Calculated properties

an estimate of the branch point (r²SCAN+rVV10) run on BaSnS3 in P21/c finished: E_CNL − EV = 1.60 eV
r²SCAN+rVV10 run on Pb5Te4Se in I4/mmm finished: V/N = 33 Å3/atom
r2SCAN meta-GGA run on GaHf4C2 in P63/mmc finished: epitaxial strain on 4H-SiC(0001) at the optimal symmetry-conserving lattice match = 6.1 %, minimum matching area on 4H-SiC(0001) within 2% lattice mismatch = 172 Å², lattice mismatch strain on 4H-SiC(0001) (best simple match that preserves symmetry) = 6.1 %, misfit strain for the best simple match to 4H-SiC(0001) = 6.1 %
r²SCAN+rVV10 with HSE06 band edges run on Fm-3m Al(111) on Pnna GeAsSe(001), fit 2 (remark: this method failed a lab check: a barrier's change between two metals on one substrate) finished: electron barrier height = 0.921 eV, hole barrier height = 1.36 eV